Computed values

Within r2SCAN, α-ZnP2O6 (space group C2/c) is found to have an rms displacement u_rms of O along [100] at T = 298 K of 0.088 Å, an RMS atomic displacement (O, b axis, 298 K) of 0.102 Å and a square root of the c-axis mean-square displacement (MSD) of O at 298 K of 0.090 Å. Within r2SCAN+U, CuNiF6 (space group R-3) is found to have a square root of the c-axis mean-square displacement (MSD) of Cu at 298 K of 0.068 Å, a root-mean-square displacement of copper perpendicular to the c axis at 298 K of 0.071 Å, a square root of the c-axis mean-square displacement (MSD) of Ni at 298 K of 0.069 Å, a root-mean-square displacement of nickel perpendicular to the c axis at 298 K of 0.071 Å, a square root of the c-axis mean-square displacement (MSD) of F at 298 K of 0.101 Å and a root-mean-square displacement of fluorine perpendicular to the c axis at 298 K of 0.097 Å. CsMnCl3·2H2O (space group Pcca) was studied in r2SCAN+U, where its rms displacement u_rms of Cs along [100] at T = 298 K equals 0.196 Å, its RMS atomic displacement (Cs, b axis, 298 K) equals 0.182 Å, its square root of the c-axis mean-square displacement (MSD) of Cs at 298 K equals 0.186 Å, its rms displacement u_rms of Mn along [100] at T = 298 K equals 0.126 Å, its RMS atomic displacement (Mn, b axis, 298 K) equals 0.145 Å and its square root of the c-axis mean-square displacement (MSD) of Mn at 298 K equals 0.142 Å. Within r2SCAN, Ca3Si9B36C (space group R3m) is found to have a square root of the c-axis mean-square displacement (MSD) of C at 298 K of 0.051 Å and a root-mean-square displacement of carbon perpendicular to the c axis at 298 K of 0.055 Å.